GaAuGeTe$_{3}$Se (P1) by PBE => energy of mixing from AuGaGeSe4 and AuGaGeTe4 in the I-4 structure 4.390 meV/atom